1. Sr2MgGe2O7 (P-42_1m, no. 113): DFT-r2SCAN lattice constant a 8.181 angstrom, c 5.325 angstrom, density ρ 4.256 g/cm3, mean nearest-neighbour (NN) spacing 1.903 angstrom